First-principles data

crystal	space group	case	theory	result	experiment
InAlS3	P63mc	-	HSE06	magnetic moment 0.0 μB/atom	-
ordered BaTe0.5Se0.5	R-3m	-	r2SCAN+rVV10	volume 39 Å³/atom	-
h-BN:C,O,Be (C on B site (1,2) and N site (0,1), O on N site (0,2), Be on B site (1,1)) at a lattice strain of (−0.5, 0)%	-	-	r2SCAN Berry phase and orbital centroids	Stark dipole 5.14 D	-
HfO2: polar orthorhombic HfO2 with 2 H added, in charge state +2, structure 80802c	-	-	PBEsol	energy from the start -0.34 eV	-
PdGa2	Fm-3m	-	r²SCAN	formation energy -0.4 eV/atom	-
ZrCu2Zn	Fm-3m	(110) surface	r²SCAN	surface energy 1.8 J/m2	-
CaCuN(1 0 1)	P42/mmc	-	r²SCAN	surface energy 1.3 J/m2	-
Pt/Co/Ru(0001) at 200 °C	-	-	RPBE energies in a Boltzmann average over cells with 0 to 3 CO	CO coverage 0.00 ML	-
chalcopyrite ZnGeAs2	I-42d	-	r2SCAN+D4	density 5.37 g/cm³; energy above competing phases -64 meV/atom	density 5.26 g/cm³ (298 K, pycnometry)
MgNbN2	R-3m	-	r²SCAN	magnetic moment 0.0 μB/atom	-
SrMgP2O7	P21	-	r2SCAN+rVV10	magnetic moment 0.0 μB/atom	-
beryllium-doped GaP containing 25 mol% GaAs, with a dopant concentration of 10^17.25 cm⁻³, after growth in 10^−1 bar of hydrogen at 600 °C and anion share 0.4 followed by annealing at 475 °C	-	-	HSE (33% exact exchange) with charged-cell correction	acceptor level 0.0345 eV	-